Calculated properties

Calculations on the electron-impact fragmentation of PCl5 gas into the cation PCl4⁺ and the atomic anion Cl⁻ with CCSD(T)//ωB97X-D3(BJ) (remark: not checked against measurements) yield a thermochemical reaction threshold ΔE(0 K) of 5.68 eV.